- HfTiMoPd [P4mm, no. 99]: PBEsol formation energy -0.44 eV per atom
- CoPt2Ni2Si4 [P3m1, no. 156]: HSE06 (remark: doubtful: it includes the strain energy of another functional's geometry) formation energy -0.29 eV per atom
- Ta3Mo [P2_1/m, no. 11]: mBEEF (remark: doubtful: it includes the strain energy of another functional's geometry) formation energy -0.10 eV per atom
- zinc bromide (ZnBr2) [I-42d, no. 122]: SOGGA (remark: doubtful: it includes the strain energy of another functional's geometry) formation energy -0.97 eV per atom [experiment: ZnBr2 (I41/acd): formation enthalpy -328 kJ/mol, or -1.13 eV/atom (298 K)]
- TaPtNiCu [I-4m2, no. 119]: PBEsol formation energy -0.42 eV per atom
- Ti4ZnGeC2 [P-6m2, no. 187]: PBEsol formation energy -0.76 eV per atom
- In6TaVO8 [Pmm2, no. 25]: HSE06 formation energy -1.57 eV per atom
- Sc3RuGa2Al3 [P-62m, no. 189]: HSE06 formation energy -0.76 eV per atom
- Mg6Zn2S3O2SeTe2 [Pmm2, no. 25]: HSE06 (remark: doubtful: it includes the strain energy of another functional's geometry) formation energy -1.28 eV per atom
- Ag2Cu5 [I4/mmm, no. 139]: r²SCAN formation energy 0.06 eV per atom
- RhSn [P6_3/mmc, no. 194]: PET-OMAD-S (machine-learned potential) formation energy -0.49 eV per atom
- Co4Ni2Cu [P3m1, no. 156]: PBEsol formation energy 0.01 eV per atom